Simulation summary

1. MnSe₂O₅ [Pbcn, #60]: r2SCAN+U maximum atomic magnetic moment μ_max 4.27 μB, spontaneous magnetization 0.00 T, min(E_non-FM) − EFM -3 meV per magnetic atom
2. vanadium iridium silicide (V₅IrSi₂) [Pm, #6]: DFT-r2SCAN V/N 12.8 Å^3/atom